Simulation summary

Q: What does r2SCAN give for B2 HfCo in Pm-3m (remark: not the ground state; doubtful)?
A: The maximum spin magnetic moment on a single atom is 1.418 Bohr magnetons.